Calculated properties

We ran r2SCAN+U+rVV10 on the (111) surface of Cu6TaO8Cl (Fm-3m) (remark: may be polar) and found that its surface formation energy is 1.0 J/m^2.
We ran r2SCAN+rVV10 on the Sr₂TlCl₅ (010) surface (P2₁/c) and found that its surface formation energy is 0.3 J/m^2.